r²SCAN+SOC run on K2S5 (P212121), holes finished: thermoelectric power (TEP) at room temperature with doping of 1e+18 per cubic centimetre = 656 μV K⁻¹, thermoelectric power (TEP) at room temperature with doping of 1e+19 per cubic centimetre = 457 μV K⁻¹, thermoelectric power (TEP) at room temperature with doping of 1e+20 per cubic centimetre = 260 μV K⁻¹, thermoelectric power (TEP) at room temperature with doping of 1e+21 per cubic centimetre = 77 μV K⁻¹
r²SCAN+SOC run on N2SrZn2 (No. 164), p-type conduction (remark: The undoped crystal's own electrons and holes change the coefficient by 10 μV/K or more up to 10¹⁸ per cm³ at 900 K, and the second set's often at heavier doping and lower temperature too. Those values hang on the gap, and on giving electrons and holes the same relaxation time. r2SCAN usually makes a gap too narrow. HSE06 gives these bands a gap of 1.65 eV) finished: thermoelectric power (TEP) at room temperature with doping of 1e+18 per cubic centimetre = 549 μV K⁻¹, thermoelectric power (TEP) at room temperature with doping of 1e+19 per cubic centimetre = 352 μV K⁻¹, thermoelectric power (TEP) at room temperature with doping of 1e+20 per cubic centimetre = 171 μV K⁻¹, thermoelectric power (TEP) at room temperature with doping of 1e+21 per cubic centimetre = 63 μV K⁻¹